DFT results

Crystal	Symmetry	System	Method	Remark	Result
Nb2Ru	I4/mmm	-	DFT-HSE06	-	near-Fermi-level density of states (DOS, window half-width ≈ 0.2 eV) 0.503 states/eV per atom; mean Fermi speed 5.764 10⁵ m/s
TiTaWAl	P4mm	-	DFT-r2SCAN	-	formation energy from the elements -0.2 eV atom⁻¹
ordered Ti$_{0.25}$Zr$_{0.75}$S$_{0.25}$Se$_{1.75}$	P3m1, trigonal	-0.5% biaxial strain in the (0001) plane	HSE06+D3	-	computed lowest direct band-gap energy E$_{dir}$ 0.868 eV; strain energy 0.524 meV/atom; mean in-plane stress (negative in compression) -0.746 GPa
Ni$_2$CuSn	I$\bar{4}$m2, tetragonal	-	DFT-r2SCAN	-	formation energy from the elements 0.0 eV atom⁻¹
GeSi$_3$C$_3$Sn	Amm2, orthorhombic	-	DFT-PBEsol	-	lowest optical phonon frequency at Γ (imaginary shown as negative) 93.53 cm⁻¹
PtS	P4$_2$/m, tetragonal	+1.5% biaxial strain in the (001) plane	DFT-HSE06	-	lowest optical phonon frequency at Γ (imaginary shown as negative) 84.41 cm⁻¹
SrIn$_2$H$_2$	P$\bar{3}$m1, trigonal	-	DFT-r2SCAN	-	formation energy from the elements -0.4 eV atom⁻¹
BiAsSe$_3$	R3m, rhombohedral	at 2 GPa	sX-LDA	-	cell volume per atom 24 Å³/atom
CsRbTeF$_6$	P3, trigonal	+1% biaxial strain in the (0001) plane, other dimensions held	DFT-PBEsol	without LO-TO splitting	highest phonon wavenumber at q = 0 (without LO–TO splitting) 504 cm⁻¹
TiAs	P6$_3$/mmc, hexagonal	-	DFT-PBEsol	-	bulk resistivity at room temperature 32 μΩ-cm
Ca$_2$HgNAs	P4/mmm, tetragonal	on the lattice of Ca2HgNSb	rVV10	-	computed E$_{gap}$ 0.0 eV
HfPdSi	P$\bar{6}$m2, hexagonal	-	LDA (VWN)	-	near-Fermi-level density of states (DOS, window half-width ≈ 0.4 eV) 0.406 states/eV per atom